First-principles data

crystal  symmetry  system  theory  remark  result
gas-phase reaction GaF2Cl → GaF2 + Cl  -  -  a collision-limit estimate on ωB97M-V//PBE0-D3(BJ)  not checked against measurements  log10 of an upper bound on the high-pressure rate constant in s⁻¹ (200 °C) -27.3; log10 of an upper bound on the high-pressure rate constant in s⁻¹ (300 °C) -19.6; log10 of an upper bound on the high-pressure rate constant in s⁻¹ (400 °C) -14.3
CH3CNHC adsorbed on Ru(10-15)  -  -  rev-vdW-DF2  -  shortest bond from adsorbate C to surface Ru 1.99 Å; longest C-N bond length within the adsorbate 1.39 Å; N-H bond length within the adsorbate 1.03 Å; C-C bond length within the adsorbate 1.50 Å; longest C-H bond length within the adsorbate 1.11 Å
4H-silicon carbide  P6_3mc  O(C)-V(C), lowest-energy state along the hop path  DFT-r2SCAN  a rival form or path lies close; not checked against measurements  relaxation volume (charge 0) -1.3 Å³
reaction TiI3(g) + e⁻ → TiI2⁺(g) + I(g) + 2e⁻  -  -  ωB97M-V//ωB97X-D3(BJ)  not checked against measurements; includes a large, rough spin-orbit shift  thermochemical threshold energy at 0 K 10.66 eV